| Formula | System | Theory | Remark | Result |
|---|---|---|---|---|
| O vacancy in the vicinity of the a-Al2O3/a-HfO2 interface | 0.5 Å into the amorphous Al2O3 from interface 2, at a site bonded to 2 Al + 1 Hf | HSE06 | one site in one model; a metastable level; the glass itself may hold the carrier; this method missed its lab check | (0/-1) charge transition level above the VBM of amorphous HfO2 5.03 eV; depth of the (0/-1) defect level below the conduction band edge of amorphous HfO2 0.52 eV; (0/-1) charge transition level above the VBM of amorphous Al2O3 4.81 eV; depth of the (0/-1) defect level below the conduction band edge of amorphous Al2O3 0.63 eV; (-1/-2) charge transition level above the VBM of amorphous HfO2 4.89 eV; depth of the (-1/-2) defect level below the conduction band edge of amorphous HfO2 0.67 eV |
| an O vacancy near the interface of amorphous HfO2 on amorphous SiO2 | 1.2 Å into the amorphous HfO2 from interface 1 | r²SCAN | one site in one model; a metastable level in HSE06; a nearby site is lower; a lower state of another sort isn't counted; a lower structure may be missing; the same calculation in HSE06 missed its lab check | (+2/+1) charge transition level above the VBM of amorphous HfO2 3.05 eV |
| O vacancy in the vicinity of the a-InGa3Zn2O8/a-HfO2 interface | 1.0 Å into the amorphous HfO2 from interface 1, at a site bonded to 3 Hf | HSE06 | one site in one model; one charge is only metastable; includes a wider rearrangement of the stack; a lower structure may be missing; this method missed its lab check | (+2/0) charge transition level above the VBM of amorphous HfO2 4.01 eV; depth of the (+2/0) defect level below the conduction band edge of amorphous HfO2 1.54 eV |